Calculated properties

Calculations on LaSAt (R-3m) with r2SCAN+rVV10 yield a hole effective mass m_h* in the (001) plane of 1.4 m_e and a hole mass parallel to the c-axis of 0.56 m_e.
With HSE06 hybrid DFT, we obtain for EuPd2As2 (I4/mmm) a theoretical electronic band gap of 0.00 eV.